bare Cu(111), reaction HfCp(OMe)3 → Hf(C5H5)(OMe)2* + OMe* (HfCp(OMe)3 = (cyclopentadienyl)trimethoxohafnium) at a full inhibitor layer of aniline (bound by aniline → C6H6N* + ½ H2; 5.4 per nm²), 1.48 nm² cell, gas at 10 Pa; transition-state theory on optB88-vdW//r2SCAN+rVV10 (remark: not checked against measurements; a structure isn't fully relaxed; a surface atom is drawn up, over an unknown barrier; from a constrained structure, not a true saddle; with estimated vibrations); base-10 logarithm of the unimolecular rate constant from the adsorbed state in s⁻¹ at 250 °C: -18.2
clean Ru(0001) surface, reaction [C8H17S]* + Ru(EtCp)2 → EtCp* + [C8H17S]Ru(EtCp) (Ru(EtCp)2 = bis(ethylcyclopentadienyl)ruthenium) at a full inhibitor layer of 1-octanethiol (bound by OctSH → C8H17S* + ½ H2; 5.7 per nm²), less one molecule per cell,, cell footprint 1.57 nm², gas pressure set to 10 Pa; transition-state theory on optB88-vdW//r2SCAN+rVV10 (remark: not checked against measurements; a higher saddle may lie on the way; an inhibitor lifts off the surface, over an unknown barrier; from a constrained structure, not a true saddle; includes a rearrangement of the surface; the reference layer relaxed to a lower form; the top may be a constrained point on the way into the layer; with estimated vibrations); base-10 logarithm of the unimolecular rate constant from the adsorbed state in s⁻¹ at 250 °C: -16.7
clean W(110) surface, reaction Mo(cht)(CO)3 → Mo(cht)(CO)2* + CO* (Mo(cht)(CO)3 = tricarbonyl(cycloheptatriene)molybdenum) at a full inhibitor layer of ethanol (bound by EtOH → C2H5O* + ½ H2; 6.7 per nm²), less one molecule per cell,, cell footprint 1.48 nm², gas pressure set to 10 Pa; transition-state theory on optB88-vdW//r2SCAN+rVV10 (remark: not checked against measurements; a higher saddle may lie on the way; a spectator ligand has slipped on or left its metal; from a constrained structure, not a true saddle; the reference layer relaxed to a lower form; with estimated vibrations); base-10 logarithm of the unimolecular rate constant from the adsorbed state in s⁻¹ at 250 °C: -12.0
amorphous WO3 with an OH density of 4.1 nm⁻², as a model of native W oxide, reaction O-H* + MoO2Cl2 → O-MoO2Cl* + HCl at a full inhibitor layer of 3-hexyne (bound by hexyne + H* → C6H11*; 2.7 per nm²), less one molecule per cell,, cell footprint 1.46 nm², gas pressure set to 10 Pa; transition-state theory on rev-vdW-DF2//r2SCAN+rVV10 (remark: not checked against measurements; one patch of a glass that a learned potential made; the top may be a constrained point on the way into the layer; with estimated vibrations); base-10 logarithm of the unimolecular rate constant from the adsorbed state in s⁻¹ at 400 °C: 8.8; log10 of the reverse rate constant in s⁻¹ at 400 °C: 12.2; log10 of the reaction probability per surface collision at 400 °C: -5.4